Compound & Space group & System & Functional & Remark & Result \\
\hline
Nb2Be17 & R-3m & holes & r2SCAN with spin–orbit coupling & The undoped crystal's own electrons and holes change the coefficient by 10 μV/K or more up to 10²¹ per cm³ at 300 K, up to 10²¹ at 600 K and up to 10²¹ at 900 K, and the second set's often at heavier doping and lower temperature too. Those values hang on the overlap, and on giving electrons and holes the same relaxation time & Seebeck coefficient at 900 K (doping 1e+18 per cm³) 11 μV/K; Seebeck coefficient at 900 K (doping 1e+19 per cm³) 11 μV/K; Seebeck coefficient at 900 K (doping 1e+20 per cm³) 10 μV/K; Seebeck coefficient at 900 K (doping 1e+21 per cm³) 6 μV/K \\
orthorhombic Ba2PtH6 & Cmce & electron transport & HSE06 with spin–orbit coupling & - & Seebeck coefficient at 900 K (doping 1e+18 per cm³) -699 μV/K; Seebeck coefficient at 900 K (doping 1e+19 per cm³) -501 μV/K; Seebeck coefficient at 900 K (doping 1e+20 per cm³) -307 μV/K; Seebeck coefficient at 900 K (doping 1e+21 per cm³) -136 μV/K \\
monoclinic Bi4Te5S & Cm & hole transport & HSE06 with spin–orbit coupling & - & Seebeck coefficient at 900 K (doping 1e+18 per cm³) -10 μV/K; Seebeck coefficient at 900 K (doping 1e+19 per cm³) 10 μV/K; Seebeck coefficient at 900 K (doping 1e+20 per cm³) 143 μV/K; Seebeck coefficient at 900 K (doping 1e+21 per cm³) 88 μV/K \\
Nb3Cr3C & Fd-3m & electrons & r2SCAN with spin–orbit coupling & The undoped crystal's own electrons and holes change the coefficient by 10 μV/K or more up to 10²¹ per cm³ at 300 K, up to 10²¹ at 600 K and up to 10²¹ at 900 K, and the second set's often at heavier doping and lower temperature too. Those values hang on the overlap, and on giving electrons and holes the same relaxation time. r2SCAN can close a real gap. HSE06 gives these bands no gap & Seebeck coefficient at 900 K (doping 1e+18 per cm³) -17 μV/K; Seebeck coefficient at 900 K (doping 1e+19 per cm³) -17 μV/K; Seebeck coefficient at 900 K (doping 1e+20 per cm³) -18 μV/K; Seebeck coefficient at 900 K (doping 1e+21 per cm³) -29 μV/K \\
rhombohedral BaGa2As2O7 & R32 & electron transport & HSE06 with spin–orbit coupling & - & Seebeck coefficient at 900 K (doping 1e+18 per cm³) -753 μV/K; Seebeck coefficient at 900 K (doping 1e+19 per cm³) -554 μV/K; Seebeck coefficient at 900 K (doping 1e+20 per cm³) -356 μV/K; Seebeck coefficient at 900 K (doping 1e+21 per cm³) -155 μV/K \\
beta-copper(I) thiocyanate & P63mc & hole transport & HSE06 with spin–orbit coupling & - & Seebeck coefficient at 900 K (doping 1e+18 per cm³) 689 μV/K; Seebeck coefficient at 900 K (doping 1e+19 per cm³) 491 μV/K; Seebeck coefficient at 900 K (doping 1e+20 per cm³) 296 μV/K; Seebeck coefficient at 900 K (doping 1e+21 per cm³) 120 μV/K \\
monoclinic zinc tantalate (ZnTa2O6) & C2/m & electron transport & r2SCAN with spin–orbit coupling & - & Seebeck coefficient at 900 K (doping 1e+18 per cm³) -853 μV/K; Seebeck coefficient at 900 K (doping 1e+19 per cm³) -655 μV/K; Seebeck coefficient at 900 K (doping 1e+20 per cm³) -457 μV/K; Seebeck coefficient at 900 K (doping 1e+21 per cm³) -258 μV/K \\
hexagonal boron nitride (BN) & P63/mmc & hole transport & HSE06 with spin–orbit coupling & - & Seebeck coefficient at 900 K (doping 1e+18 per cm³) 685 μV/K; Seebeck coefficient at 900 K (doping 1e+19 per cm³) 487 μV/K; Seebeck coefficient at 900 K (doping 1e+20 per cm³) 292 μV/K; Seebeck coefficient at 900 K (doping 1e+21 per cm³) 122 μV/K \\
orthorhombic SnB2S4 & Cccm & electron transport & HSE06 with spin–orbit coupling & - & Seebeck coefficient at 900 K (doping 1e+18 per cm³) -734 μV/K; Seebeck coefficient at 900 K (doping 1e+19 per cm³) -536 μV/K; Seebeck coefficient at 900 K (doping 1e+20 per cm³) -340 μV/K; Seebeck coefficient at 900 K (doping 1e+21 per cm³) -156 μV/K \\
ZnPtTeO6 & P-31c & electrons & HSE06 with spin–orbit coupling & - & Seebeck coefficient at 900 K (doping 1e+18 per cm³) -533 μV/K; Seebeck coefficient at 900 K (doping 1e+19 per cm³) -337 μV/K; Seebeck coefficient at 900 K (doping 1e+20 per cm³) -169 μV/K; Seebeck coefficient at 900 K (doping 1e+21 per cm³) -93 μV/K \\
monoclinic strontium selenite (SrSeO3) & P21/m & hole transport & HSE06 with spin–orbit coupling & - & Seebeck coefficient at 900 K (doping 1e+18 per cm³) 791 μV/K; Seebeck coefficient at 900 K (doping 1e+19 per cm³) 593 μV/K; Seebeck coefficient at 900 K (doping 1e+20 per cm³) 394 μV/K; Seebeck coefficient at 900 K (doping 1e+21 per cm³) 198 μV/K \\
monoclinic Cu2HgSiTe2Se2 & C2 & hole transport & r2SCAN with spin–orbit coupling & The undoped crystal's own electrons and holes change the coefficient by 10 μV/K or more up to 10¹⁹ per cm³ at 600 K and up to 10²⁰ at 900 K, and the second set's often at heavier doping and lower temperature too. Those values, of which some even have their sign reversed, hang on the gap, and on giving electrons and holes the same relaxation time. r2SCAN usually makes a gap too narrow. HSE06 gives these bands a gap of 0.76 eV & Seebeck coefficient at 900 K (doping 1e+18 per cm³) -119 μV/K; Seebeck coefficient at 900 K (doping 1e+19 per cm³) 28 μV/K; Seebeck coefficient at 900 K (doping 1e+20 per cm³) 240 μV/K; Seebeck coefficient at 900 K (doping 1e+21 per cm³) 132 μV/K \\
cubic Bi12SnO20 & I23 & hole transport & r2SCAN with spin–orbit coupling & - & Seebeck coefficient at 900 K (doping 1e+18 per cm³) 766 μV/K; Seebeck coefficient at 900 K (doping 1e+19 per cm³) 568 μV/K; Seebeck coefficient at 900 K (doping 1e+20 per cm³) 370 μV/K; Seebeck coefficient at 900 K (doping 1e+21 per cm³) 181 μV/K \\
monoclinic InSeF & C2/m & electron transport & r2SCAN with spin–orbit coupling & - & Seebeck coefficient at 900 K (doping 1e+18 per cm³) -463 μV/K; Seebeck coefficient at 900 K (doping 1e+19 per cm³) -270 μV/K; Seebeck coefficient at 900 K (doping 1e+20 per cm³) -107 μV/K \\
monoclinic HfTiSe4 & P2/m & electron transport & r2SCAN with spin–orbit coupling & The undoped crystal's own electrons and holes change the coefficient by 10 μV/K or more up to 10²⁰ per cm³ at 300 K, up to 10²⁰ at 600 K and up to 10²¹ at 900 K, and the second set's often at heavier doping and lower temperature too. Those values, of which some even have their sign reversed, hang on the overlap, and on giving electrons and holes the same relaxation time. r2SCAN can close a real gap. HSE06 gives these bands a gap of 0.27 eV & Seebeck coefficient at 900 K (doping 1e+18 per cm³) 15 μV/K; Seebeck coefficient at 900 K (doping 1e+19 per cm³) 12 μV/K; Seebeck coefficient at 900 K (doping 1e+20 per cm³) -24 μV/K; Seebeck coefficient at 900 K (doping 1e+21 per cm³) -136 μV/K \\
monoclinic CuScTe2 & C2/m & hole transport & r2SCAN with spin–orbit coupling & The undoped crystal's own electrons and holes change the coefficient by 10 μV/K or more up to 10¹⁸ per cm³ at 300 K, up to 10¹⁹ at 600 K and up to 10²⁰ at 900 K, and the second set's often at heavier doping and lower temperature too. Those values hang on the gap, and on giving electrons and holes the same relaxation time. r2SCAN usually makes a gap too narrow. HSE06 gives these bands a gap of 0.48 eV & Seebeck coefficient at 900 K (doping 1e+18 per cm³) 51 μV/K; Seebeck coefficient at 900 K (doping 1e+19 per cm³) 68 μV/K; Seebeck coefficient at 900 K (doping 1e+20 per cm³) 138 μV/K \\
BiInAl2S6 & C2/c & electrons & r2SCAN with spin–orbit coupling & - & Seebeck coefficient at 900 K (doping 1e+18 per cm³) -670 μV/K; Seebeck coefficient at 900 K (doping 1e+19 per cm³) -471 μV/K; Seebeck coefficient at 900 K (doping 1e+20 per cm³) -275 μV/K; Seebeck coefficient at 900 K (doping 1e+21 per cm³) -88 μV/K \\
monoclinic BiP5 & P21/m & hole transport & HSE06 with spin–orbit coupling & - & Seebeck coefficient at 900 K (doping 1e+18 per cm³) -7 μV/K; Seebeck coefficient at 900 K (doping 1e+19 per cm³) -3 μV/K; Seebeck coefficient at 900 K (doping 1e+20 per cm³) 34 μV/K; Seebeck coefficient at 900 K (doping 1e+21 per cm³) 51 μV/K \\
kesterite Ag2ZnSnTe4 & - & hole transport & HSE06 with spin–orbit coupling & - & Seebeck coefficient at 900 K (doping 1e+18 per cm³) 378 μV/K; Seebeck coefficient at 900 K (doping 1e+19 per cm³) 397 μV/K; Seebeck coefficient at 900 K (doping 1e+20 per cm³) 216 μV/K; Seebeck coefficient at 900 K (doping 1e+21 per cm³) 83 μV/K \\
tetragonal TlSn2Br5 & I4/mcm & electron transport & r2SCAN with spin–orbit coupling & - & Seebeck coefficient at 900 K (doping 1e+18 per cm³) -627 μV/K; Seebeck coefficient at 900 K (doping 1e+19 per cm³) -429 μV/K; Seebeck coefficient at 900 K (doping 1e+20 per cm³) -238 μV/K; Seebeck coefficient at 900 K (doping 1e+21 per cm³) -98 μV/K \\
rhombohedral Ag2TiTeO6 & R3 & hole transport & r2SCAN with spin–orbit coupling & The undoped crystal's own electrons and holes change the coefficient by 10 μV/K or more up to 10¹⁸ per cm³ at 900 K, and the second set's often at heavier doping and lower temperature too. Those values hang on the gap, and on giving electrons and holes the same relaxation time. r2SCAN usually makes a gap too narrow. HSE06 gives these bands a gap of 2.41 eV & Seebeck coefficient at 900 K (doping 1e+18 per cm³) 554 μV/K; Seebeck coefficient at 900 K (doping 1e+19 per cm³) 652 μV/K; Seebeck coefficient at 900 K (doping 1e+20 per cm³) 457 μV/K; Seebeck coefficient at 900 K (doping 1e+21 per cm³) 258 μV/K \\
chalcopyrite cadmium silicon phosphide & - & electron transport & r2SCAN with spin–orbit coupling & - & Seebeck coefficient at 900 K (doping 1e+18 per cm³) -562 μV/K; Seebeck coefficient at 900 K (doping 1e+19 per cm³) -368 μV/K; Seebeck coefficient at 900 K (doping 1e+20 per cm³) -206 μV/K; Seebeck coefficient at 900 K (doping 1e+21 per cm³) -98 μV/K \\
rhombohedral Ta2Mo2O11 & R-3m & hole transport & r2SCAN with spin–orbit coupling & - & Seebeck coefficient at 900 K (doping 1e+18 per cm³) 854 μV/K; Seebeck coefficient at 900 K (doping 1e+19 per cm³) 656 μV/K; Seebeck coefficient at 900 K (doping 1e+20 per cm³) 457 μV/K; Seebeck coefficient at 900 K (doping 1e+21 per cm³) 257 μV/K \\
rhombohedral GaRhF6 & R-3 & electron transport & HSE06 with spin–orbit coupling & - & Seebeck coefficient at 900 K (doping 1e+18 per cm³) -816 μV/K; Seebeck coefficient at 900 K (doping 1e+19 per cm³) -617 μV/K; Seebeck coefficient at 900 K (doping 1e+20 per cm³) -419 μV/K; Seebeck coefficient at 900 K (doping 1e+21 per cm³) -223 μV/K \\
rhombohedral RbTl(SO4)2 & R32 & electron transport & r2SCAN with spin–orbit coupling & - & Seebeck coefficient at 900 K (doping 1e+18 per cm³) -701 μV/K; Seebeck coefficient at 900 K (doping 1e+19 per cm³) -503 μV/K; Seebeck coefficient at 900 K (doping 1e+20 per cm³) -305 μV/K; Seebeck coefficient at 900 K (doping 1e+21 per cm³) -112 μV/K \\
cubic cesium bismuthide (Cs3Bi) & Fm-3m & electron transport & HSE06 with spin–orbit coupling & - & Seebeck coefficient at 900 K (doping 1e+18 per cm³) -248 μV/K; Seebeck coefficient at 900 K (doping 1e+19 per cm³) -208 μV/K; Seebeck coefficient at 900 K (doping 1e+20 per cm³) -86 μV/K \\
trigonal SrCa2N2 & P-3m1 & electron transport & r2SCAN with spin–orbit coupling & - & Seebeck coefficient at 900 K (doping 1e+18 per cm³) -747 μV/K; Seebeck coefficient at 900 K (doping 1e+19 per cm³) -550 μV/K; Seebeck coefficient at 900 K (doping 1e+20 per cm³) -357 μV/K; Seebeck coefficient at 900 K (doping 1e+21 per cm³) -182 μV/K \\
rhombohedral ScInO3 & R-3 & hole transport & HSE06 with spin–orbit coupling & - & Seebeck coefficient at 900 K (doping 1e+18 per cm³) 883 μV/K; Seebeck coefficient at 900 K (doping 1e+19 per cm³) 685 μV/K; Seebeck coefficient at 900 K (doping 1e+20 per cm³) 486 μV/K; Seebeck coefficient at 900 K (doping 1e+21 per cm³) 288 μV/K \\
tetragonal MgCdSi2P4 & I-4 & hole transport & r2SCAN with spin–orbit coupling & - & Seebeck coefficient at 900 K (doping 1e+18 per cm³) 778 μV/K; Seebeck coefficient at 900 K (doping 1e+19 per cm³) 580 μV/K; Seebeck coefficient at 900 K (doping 1e+20 per cm³) 383 μV/K; Seebeck coefficient at 900 K (doping 1e+21 per cm³) 189 μV/K \\
sodalite-type Cd4Al6O12Te & - & hole transport & r2SCAN with spin–orbit coupling & The holes are so heavy that they may hop rather than move in bands, which the calculation assumes & Seebeck coefficient at 900 K (doping 1e+18 per cm³) 811 μV/K; Seebeck coefficient at 900 K (doping 1e+19 per cm³) 612 μV/K; Seebeck coefficient at 900 K (doping 1e+20 per cm³) 414 μV/K; Seebeck coefficient at 900 K (doping 1e+21 per cm³) 209 μV/K \\
B1 rubidium fluoride & - & hole transport & r2SCAN with spin–orbit coupling & - & Seebeck coefficient at 900 K (doping 1e+18 per cm³) 995 μV/K; Seebeck coefficient at 900 K (doping 1e+19 per cm³) 797 μV/K; Seebeck coefficient at 900 K (doping 1e+20 per cm³) 598 μV/K; Seebeck coefficient at 900 K (doping 1e+21 per cm³) 399 μV/K \\
gamma-lithium beryllium silicate & - & hole transport & HSE06 with spin–orbit coupling & - & Seebeck coefficient at 900 K (doping 1e+18 per cm³) 825 μV/K; Seebeck coefficient at 900 K (doping 1e+19 per cm³) 627 μV/K; Seebeck coefficient at 900 K (doping 1e+20 per cm³) 430 μV/K; Seebeck coefficient at 900 K (doping 1e+21 per cm³) 241 μV/K \\